{"formula": "tetragonal Mo₃Ge₂Si₄", "sg": "I4/mmm", "xc": "BEEF-vdW", "average DOS within approximately ±0.2 eV of the Fermi level [states/eV per atom]": 0.109}
{"formula": "Co2AuCuSn4", "sg": "P-3m1", "case": "(10-10) surface, 10.5 Å film", "xc": "HISS", "average DOS within approximately ±0.2 eV of the Fermi level [states/eV per atom]": 0.469}